compound; space group; method; remark; result
Ni2TaBO6; Pnma; r²SCAN+U; -; "maximum local moment m_max 1.69 Bohr magnetons; Js 0.00 T; FM stabilisation energy against the most favourable competing order -2 meV per magnetic atom"
KBa2CrMo2O9; P-3m1; SCAN; -; "maximum local moment m_max 2.25 Bohr magnetons; Js 0.06 T; abs(P(EF)) 100 %; FM stabilisation energy against the most favourable competing order 206 meV per magnetic atom"
Sr2Tl; P-62m; r2SCAN meta-GGA; -; "maximum local moment m_max 0.28 Bohr magnetons; Js 0.07 T; abs(P(EF)) 33 %; FM stabilisation energy against the most favourable competing order 16 meV per magnetic atom"
V6MnFe3; R-3m; r2SCAN meta-GGA; -; "maximum local moment m_max 2.47 Bohr magnetons; Js 0.00 T; abs(P(EF)) 0.00 %"
MnTi2O6; Pnnm; r2SCAN meta-GGA; -; "maximum local moment m_max 2.50 Bohr magnetons; Js 0.00 T; FM stabilisation energy against the most favourable competing order -5 meV per magnetic atom"
IrV2O6; P42/mnm; r2SCAN meta-GGA; -; "maximum local moment m_max 0.61 Bohr magnetons; Js 0.13 T; abs(P(EF)) 100 %; FM stabilisation energy against the most favourable competing order 9 meV per magnetic atom"
Ba3BiN4; Immm; r2SCAN meta-GGA; -; "maximum local moment m_max 0.21 Bohr magnetons; Js 0.00 T; abs(P(EF)) 0.00 %; FM stabilisation energy against the most favourable competing order -43 meV per magnetic atom"
RuVO4; P21; r2SCAN meta-GGA; -; "maximum local moment m_max 0.51 Bohr magnetons; Js 0.00 T; abs(P(EF)) 0.00 %; FM stabilisation energy against the most favourable competing order -7 meV per magnetic atom"
Sr4HgSi; I4mm; r2SCAN meta-GGA; the magnetic order is undecided; "maximum local moment m_max 0.06 Bohr magnetons; Js 0.04 T; abs(P(EF)) 28 %"
CsYFeS3; Cmcm; r²SCAN+rVV10; -; "maximum local moment m_max 3.21 Bohr magnetons; Js 0.00 T; FM stabilisation energy against the most favourable competing order -25 meV per magnetic atom"
MnV4S8; F-43m; r2SCAN meta-GGA; -; "maximum local moment m_max 3.99 Bohr magnetons; Js 0.54 T; FM stabilisation energy against the most favourable competing order 21 meV per magnetic atom"
Hf2TiTe2; I4/mmm; r²SCAN+D4; the magnetic order is undecided; "maximum local moment m_max 1.19 Bohr magnetons; Js 0.00 T; abs(P(EF)) 0.00 %"